| Crystal | Symmetry | System | Functional | Remark | Result |
|---|---|---|---|---|---|
| Ca2Ti | P2/c | - | optB86b-vdW | the magnetic order is undecided | largest atomic moment 1.46 μB; magnetisation 0.00 T; size of the spin polarisation at Fermi level 0.00 %; lead of parallel spins over the best other order -2 meV per magnetic atom |
| Ti2Ga2N | Cm | - | DFT (r2SCAN) | - | density 6.13 g/cm³; states at Fermi level 0.33 per eV per atom |
| La12Co6Sn | Im-3 | - | DFT-PBEsol | - | net magnetic moment 0.00 μB per atom |
| TiFeAl | Cmcm | double counting: fixed, bands: pbesol, kelvin: 600 | PBEsol+DMFT at 600 K with a fixed double counting, paramagnetic | - | paramagnet's gap by DMFT 0.0 eV; mass enhancement by DMFT 1.77; electronic heat capacity coefficient γ by DMFT, per formula unit 21.2 mJ/(mol K²); paramagnet's largest lasting local moment along one axis by DMFT 0.76 μB; largest instantaneous local moment along one axis by DMFT 1.90 μB |
| Ag22Cd14Zn8S9 | P-4m2 | - | r²SCAN+rVV10 | - | formation energy -0.33 eV per atom |
| Lu2Ni9Al | Cmmm | (131) surface | DFT (r2SCAN) | - | surface energy 2.19 J/m² |
| Ca5LaCo6N6 | C222 | - | DFT (r2SCAN) | - | bulk modulus 106 GPa |
| SrCuScF6 | P-1 | - | DFT (r2SCAN) | - | theoretical least direct gap 2.51 eV |